Calculated properties

## Nd2Sc13Hf15N30 (C2/m)
r2SCAN results
E_f: -2.04 eV/atom